Compound  Case  Functional  Remark  Result
an O vacancy with added 2 H near the interface of amorphous Al2O3 on SnO(001)  1.1 Å into the amorphous Al2O3 from interface 1  r2SCAN+rVV10  one site in one model; not checked against measurements  passivation energy gain relative to 2 free H atoms (positive = bound), for charge 0 both with and without the added atoms 5.96 eV; Eb relative to 2 isolated H atoms (Eb > 0 if bound), EF at the valence band maximum of SnO 5.96 eV; energy released on binding 2 free H atoms, EF at mid-gap of SnO 5.96 eV; energy gained on binding 2 isolated hydrogen atoms, Fermi level at the CBM of SnO 5.96 eV
near-interface O vacancy complexed with 2 H atoms at a-SiO₂/monolayer MoS₂  1.8 angstroms inside the SiO₂ (amorphous) from interface 1  HSE06+D3(BJ)  one site in one model; not checked against measurements  passivation energy gain relative to 2 free H atoms (positive = bound), for charge 0 both with and without the added atoms 6.30 eV; binding energy (positive if bound) relative to 2 free H atoms (Fermi level at mid-gap of monolayer MoS2) 6.30 eV; binding energy (positive if bound) relative to 2 free H atoms (Fermi level at the CBM of monolayer MoS2) 6.30 eV